First-principles data

HSE06 hybrid DFT predicts that N_B-Vac_B in h-BN (at the measured lattice, charge 0, spin 1/2, about Cs symmetry, nucleus: N with 2 B at 1.38 to 1.40 Å, 2.47 Å from the atom with the most spin) has a nitrogen-14 hyperfine interaction tensor eigenvalue closest to zero of 81.0 MHz, a ¹⁴N A-tensor eigenvalue of intermediate magnitude of 84.3 MHz, an A(¹⁴N) principal value (largest in magnitude) of 140 MHz and a part of the ¹⁴N hyperfine constant a_iso due to core-electron spin polarization of -18.6 MHz.